Computed values

Task: estimate the PBE result for a tungsten dopant on a zirconium site (W<sub>Zr</sub>) in zirconium trialuminide (ZrAl<sub>3</sub>) in C2/m (1 of 8 replaced).
Answer: N(E) within ~0.4 eV of E<sub>F</sub> 0.306 states/eV per atom

Task: estimate the PET-MAD-S 1.6 (machine-learned potential) result for molybdenum (Mo) in Im-3m.
Answer: aggregate compressional wave velocity V<sub>P</sub> 5.547 km/s, transverse wave speed c<sub>T</sub> in a polycrystalline solid 3.182 km/s and Debye temperature derived from elastic moduli 419.3 K
In the lab, Mo (Im-3m) shows a longitudinal speed of sound of 6.44 km/s (polycrystal), a transverse speed of sound of 3350 m/s (bcc) and a Debye temperature of 375 K (average value).

Task: estimate the rev-vdW-DF2 result for 2H-MoTe2 in P63/mmc (under +1% of biaxial strain in the (0001) plane).
Answer: cell length a 3.570 angstrom and unit-cell edge length c 13.98 angstrom
Measurements on unstrained MoTe2 (2H, P63/mmc) find a = 3.519, c = 13.964 Å (slightly Te-deficient, MoTe2-x with x 0.01-0.1).

Task: estimate the RPBE result for LaIrSi<sub>3</sub> in I4mm.
Answer: calculated band-gap energy 0.00 eV
In the lab, LaIrSi3 (I4mm) shows a band gap of 0 eV (a metal, no gap).

Q: What does PBE give for the (110) facet of titanium aluminide (TiAl) in Pmmm (9.5-Å-thick slab)?
A: The N(E) within ~0.2 eV of E<sub>F</sub> is 1.141 states/eV per atom.

Task: estimate the LDA result for a neutral arsenic vacancy (V<sub>As</sub>) (site 6 of 7) in Ga<sub>4</sub>Al<sub>3</sub>As<sub>7</sub> in R3m (56 atoms per supercell) (remark: doubtful: the moment doesn't fit the electron count, so bands are partly filled on this k-mesh).
Answer: total spin magnetic moment of the cell 0.571 Bohr magnetons and maximum spin magnetic moment on a single atom 0.119 Bohr magnetons

Task: estimate the r2SCAN result for ordered Sn<sub>0.25</sub>Si<sub>0.75</sub> in Pmn2<sub>1</sub>.
Answer: ΔH<sub>f</sub> 0.11 eV atom⁻¹

Q: What does r²SCAN+rVV10 give for wurtzite magnesium telluride (remark: doubtful: it includes the strain energy of another functional's geometry)?
A: The ΔH<sub>f</sub> is -1.03 eV atom⁻¹.
Experimentally, MgTe (P63mc) has a formation enthalpy of -209.3 kJ/mol (wurtzite, 298 K).

Task: estimate the PBE+D3(BJ) result for the (100) facet of Au<sub>9</sub>HgSn<sub>2</sub> in C2 (4.4-Å-thick slab) (remark: doubtful: it includes the strain energy of another functional's geometry).
Answer: E<sub>surf</sub> 1.17 J/m^2

Task: estimate the optB88-vdW result for the (010) facet of Ta<sub>2</sub>VC<sub>3</sub> in Immm (8.7-Å-thick slab).
Answer: work function φ 3.99 eV

Task: estimate the PBE result for the (11-20) facet of PtAuIn<sub>4</sub> in R-3m (4.6-Å-thick slab).
Answer: work function φ 4.10 eV

Q: What does PBE0 give for H substituting for O in ZnCr2O4 in I41/amd (1 in 16) (remark: doubtful)?
A: The calculated widest gap in the density of states around E<sub>F</sub> is 2.098 eV.

Q: What does PBEsol give for the (110) facet of L21 MnNi<sub>2</sub>Sb (8.4-Å-thick slab)?
A: The N(E) within ~0.2 eV of E<sub>F</sub> is 0.653 states/eV per atom, the spin polarisation in the vicinity of the Fermi level is -9.53 % and the maximum spin magnetic moment on a single atom is 3.846 Bohr magnetons.

Q: What does MACE-MPA-0 (machine-learned potential) give for ordered Hf<sub>0.5</sub>Zr<sub>0.25</sub>Ti<sub>0.25</sub>O<sub>2</sub> in P1?
A: The ΔE<sub>mix</sub> vs. P21 HfTiO<sub>4</sub> and P21 HfZrO<sub>4</sub> is -9.673 meV per atom.

Task: estimate the PET-MAD-S 1.6 (machine-learned potential) result for ordered Cd<sub>0.5</sub>Mg<sub>0.5</sub>S<sub>0.5</sub>Te<sub>0.5</sub> in P3m1.
Answer: mean atomic volume 29.0 A^3/atom

Q: What does r2SCAN give for the (010) facet of Rh<sub>2</sub>Sn in Pnma (8.4-Å-thick slab) (remark: doubtful: it includes the strain energy of another functional's geometry)?
A: The E<sub>surf</sub> is 1.66 J/m^2.